Calculated properties

Formula; System; Functional; Remark; Diffusion cross section at 100 eV [Å²]; Diffusion cross section at 300 eV [Å²]; Diffusion cross section at 1000 eV [Å²]; Diffusion cross section at 3000 eV [Å²]
isolated Ti⁰–I⁰ atom pair; CM-frame energies, classical scattering off the repulsive wall of the lowest electronic state found; scalar-relativistic ωB97M-V; not checked against measurements; 4.88; 2.94; 1.49; 0.757